Task: estimate the mBJ result for a neutral Li interstitial in GeSi2O6 (C2) (36-atom cell).
Answer: computed maximum gap around the Fermi energy 4.881 eV and computed energy of the lowest unoccupied state relative to the highest occupied state 0.000 eV